{"formula": "KPt2Se3", "sg": "R-3m", "xc": "DFT-PBEsol", "calculated Eg [eV]": 0.86}
{"formula": "triclinic LaSeO3F", "sg": "P-1", "case": "uniaxial [001] strain of -1.5%", "xc": "DFT-HSE06", "calculated Eg [eV]": 5.64}
{"formula": "triclinic GaHg2CuTe2S2", "sg": "P1", "xc": "TPSSh", "calculated Eg [eV]": 0.48}
{"formula": "trigonal Ga2YSi2", "sg": "P-3m1", "xc": "r²SCAN+rVV10", "calculated Eg [eV]": 0.00}
{"formula": "rhombohedral Zn2CsBO3Cl2", "sg": "R32", "case": "biaxially strained by -0.5% in the (0001) plane", "xc": "GW (G0W0@HSE06)", "calculated Eg [eV]": 6.85}
{"formula": "SrSc2HfO6", "sg": "P-3m1", "xc": "ωB97X", "calculated Eg [eV]": 9.97}
{"formula": "trigonal MgCa2S3", "sg": "P-3m1", "xc": "DFT-PBEsol", "calculated Eg [eV]": 2.33}
{"formula": "monoclinic Cu3InS2", "sg": "C2/m", "xc": "DFT-HSE06", "calculated Eg [eV]": 1.08}